Computed values

Task: estimate the optB86b-vdW result for a sheet of MoSSe (remark: doubtful).
Answer: ionization potential 5.47 eV

Q: What does HSE06@PBE give for the (010) surface of AlTaO4 in Pbcn (5.6 Å film)?
A: The ionization potential is 8.78 eV.